Calculated properties

MgCd4Se2Te3 (R3m) was studied in HSE03, where its conduction-band effective mass equals 0.13 mₑ.
Within DFT (r2SCAN), a neutral vacant S site (Va_S) (3-fold site) in PdS8V4 (#119) (26-atom cell) (remark: doubtful: the cell, or its vacuum, may be too small for this result) is found to have an avg. 1NN radial relaxation around the defect (+ outward, − inward) of 0.582 Å and a largest host-atom relaxation distance of 0.699 Å.
Within PET-OMat-S (machine-learned potential), a neutral vacant Ir site (Va_Ir) in CoIrSi4 (#123) (24-atom cell, from the pure elements) is found to have an E_form of 3.0 eV.
Within MACE-MPA-0 (machine-learned potential), a neutral Au-on-Nb antisite in NbAuAl (P-6m2) (36-atom cell, from the pure elements) is found to have an E_form of 0.2 eV.
Within r²SCAN+D3(BJ)-ATM, a neutral H interstitial in ZrVO4 (P2/c) (24-atom cell, from the pure elements) (remark: doubtful: it includes the strain energy of another functional's geometry) is found to have an E_form of 0.4 eV.
Within DFT-PBEsol, AsBi3Na4Rb8 (#44) is found to have a ρ_calc of 3.779 g/cc, a mean NN distance of 3.484 Å, a lattice parameter along the a axis of 5.698 Å, a lattice constant b of 23.16 Å, a unit-cell edge length c of 9.841 Å and an average distance between Bi and its 3 nearest neighbours of 3.312 Å.
Within DFT-PBEsol, a (100) film of CoSe2 (about 9 Å thick, with S for the outermost Se) is found to have a mean NN distance of 2.252 Å, a thickness d from the bottommost to the topmost atom of 7.109 Å and a d_NN between a substituted site and the rest of the film of 2.178 Å.
Within r²SCAN0, Pt-site Fe (Fe_Pt) in 1T-platinum(IV) sulfide (#164) (5.56% Fe) (remark: doubtful: the k-mesh, or the interpolation on it, may be too coarse) is found to have a theoretical largest eigenvalue gap in the neighborhood of the Fermi level of 0.773 eV and a total spin magnetic moment of the cell of 2 μ_B. Experimentally, undoped PtS2 (P-3m1) has a band gap of 0.95 eV.